tetragonal TiPt$_{8}$ (100) surface (space group #139), slab thickness = 8.3 Å
functional: DFT (r2SCAN)
surface energy γ: 2.31 J/m2

orthorhombic MgZnSe$_{2}$ (010) surface (space group #26), slab thickness = 21.3 Å
functional: DFT-PBEsol
surface energy γ: 0.45 J/m2

L21 TiMn$_{2}$Ge (110) surface, slab thickness = 8.2 Å
functional: BEEF-vdW
remark: doubtful: it includes the strain energy of another functional's geometry
surface energy γ: 1.96 J/m2

monoclinic CaAg$_{2}$ZnF$_{8}$ (010) surface (space group #12), slab thickness = 10.3 Å
functional: DFT (r2SCAN)
surface energy γ: 0.37 J/m2

hexagonal CaMg$_{6}$Zn$_{6}$ (10-11) surface (space group #191), slab thickness = 8.4 Å
functional: optB88-vdW
remark: doubtful: it includes the strain energy of another functional's geometry
surface energy γ: 1.09 J/m2

rhombohedral MgFe$_{6}$Ge$_{4}$ (10-11) surface (space group #166), slab thickness = 8.4 Å
functional: DFT (r2SCAN)
remark: doubtful
surface energy γ: 1.28 J/m2

tetragonal CsAgCl$_{2}$ (001) surface, slab thickness = 9.7 Å
functional: HSEsol
remark: doubtful: it includes the strain energy of another functional's geometry
surface energy γ: 0.09 J/m2

orthorhombic Ta$_{3}$Mo$_{2}$Rh (010) surface (space group #65), slab thickness = 13.4 Å
functional: vdW-DF-cx
remark: doubtful: it includes the strain energy of another functional's geometry
surface energy γ: 3.67 J/m2

monoclinic La$_{2}$PtGa (010) surface (space group #11), slab thickness = 10.8 Å
functional: SG4
remark: doubtful: it includes the strain energy of another functional's geometry
surface energy γ: 1.03 J/m2

monoclinic SrW$_{2}$O$_{6}$ (010) surface (space group #12), slab thickness = 4.4 Å
functional: DFT (r2SCAN)
surface energy γ: 1.09 J/m2

tetragonal TiPd$_{7}$ (100) surface (space group #139), slab thickness = 5.8 Å
functional: MEAM (force field)
surface energy γ: 2.06 J/m2

orthorhombic Sc$_{3}$Ir$_{2}$Co (010) surface (space group #65), slab thickness = 20.1 Å
functional: PET-OMat-S (machine-learned potential)
surface energy γ: 1.73 J/m2

tetragonal PdFeOTe (101) surface (space group #129), slab thickness = 3.5 Å
functional: BEEF-vdW
remark: doubtful: it includes the strain energy of another functional's geometry
surface energy γ: 0.40 J/m2

MgLa2N2 (space group I4/mmm), (101) surface, 10.8 Å film
functional: r²SCAN+SOC
remark: doubtful: it includes the strain energy of another functional's geometry
surface energy γ: 1.13 J/m2

TiNb3Ga2 (space group Cmmm), (100) surface, 10.7 Å film
functional: DFT-PBEsol
surface energy γ: 2.28 J/m2

orthorhombic Y$_{3}$Ni$_{2}$Si$_{2}$ (010) surface (space group #71), slab thickness = 6.1 Å
functional: optPBE-vdW
remark: doubtful: it includes the strain energy of another functional's geometry
surface energy γ: 1.60 J/m2